DFT results

Crystal & Symmetry & Method & Result \\
\hline
Rb₃TeO₃F₃ & R3, No. 146 & DFT (r2SCAN) & electron effective mass in the ab plane 0.73 m0; effective electron mass in the c direction 0.70 m0 \\
Sm2Be2GeO7 & P-421m & DFT (r2SCAN) & electron effective mass in the ab plane 0.49 m0; effective electron mass in the c direction 0.65 m0 \\
ScH2Br & R-3m & r²SCAN+rVV10 & electron effective mass in the ab plane 0.89 m0; effective electron mass in the c direction 1.2 m0 \\
Li₂PmYS₄ & P2/m, No. 10 & DFT (r2SCAN) & conduction-band effective mass at 2° from the c axis 0.48 m0; b-axis electron effective mass 0.49 m0; electron effective mass at 2° from the normal to the bc plane 0.59 m0 \\
CrMoF6 & R-3 & r²SCAN+U & electron effective mass in the ab plane 2.0 m0; effective electron mass in the c direction 1.8 m0 \\
Cs₃Rb₃CaCl₈ & R3̄m, No. 166 & r²SCAN+rVV10 & electron effective mass in the ab plane 0.52 m0; effective electron mass in the c direction 0.55 m0 \\
Rb₅SiAs₃ & Pnma, No. 62 & r²SCAN+rVV10 & effective electron mass in the a direction 0.80 m0; b-axis electron effective mass 0.95 m0; effective electron mass in the c direction 1.5 m0 \\
PbSnCl6 & R-3 & r²SCAN+rVV10 & electron effective mass in the ab plane 1.8 m0; effective electron mass in the c direction 1.4 m0 \\